Simulation summary

[r²SCAN+SOC] Ir7Cu [Fm-3m]: electronic DOS in a window of about ±0.4 eV centered on the Fermi energy = 1.114 states/eV per atom
[DFT-r2SCAN] monoclinic Tl2LaAcTe4 [P2/m, no. 10]: B_0 = 29 GPa
[DFT-HSE06] trigonal PtRbO6I [P312, no. 149], neutral oxygen vacancy, 27-atom cell: computed width of the largest electronic gap close to E_F = 1.995 eV, computed gap between the highest occupied and lowest unoccupied levels = 1.995 eV
[DFT-r2SCAN] orthorhombic ordered Mg0.25Zn0.25Cd0.5O [Pmmm, no. 47] (remark: doubtful: it includes the strain energy of another functional's geometry): mixing energy relative to MgCd3O4 and MgZn3O4 in the Pmmm structure = 89.68 meV per atom
[DFT-r2SCAN] tetragonal Sc8GeAs5 [I-4, no. 82], substitutional phosphorus impurity at the arsenic site (site 1 of 2), 1 in 10: a-axis length = 8.147 angstrom, unit-cell edge length c = 8.169 angstrom, average nearest-neighbor distance at the 8-coordinate dopant site = 2.785 angstrom, lattice volume change on a per-atom basis = -0.672 %
[HSE12s] orthorhombic TaSr2RbO5(100) surface [Immm, no. 71], 8.0 Å film: computed minimum direct band gap = 3.737 eV
[DFT-HSE06] tetragonal AuNb2Ta3 [P4/mmm, no. 123], neutral helium in an interstitial position, 24-atom cell: electronic DOS in a window of about ±0.4 eV centered on the Fermi energy = 0.686 states/eV per atom
[DFT-r2SCAN] tetragonal GaRhO4(110) surface [I4_1md, no. 109], 11.2 Å film: computed E_gap = 0.0 eV
[WC] K2CoF6 [Fm-3m]: net spin moment = 0.1 μ_B/atom
[DFT-HSE06] CdZnS2 [Pmn21], (100) surface, 7.9 Å film: computed E_gap = 3.2 eV
[DFT-PBEsol] monoclinic Ga2NP(010) surface [Cm, no. 8], 3.5 Å film: ionization potential = 5.7 eV
[DFT (LDA)] wurtzite cadmium selenide, substitutional tin impurity at the selenium site, 1 in 18 (remark: doubtful: the moment doesn't fit the electron count, so bands are partly filled on this k-mesh): cell spin magnetic moment = 2.25 Bohr magnetons, highest spin magnetic moment among all atomic sites = 0.497 Bohr magnetons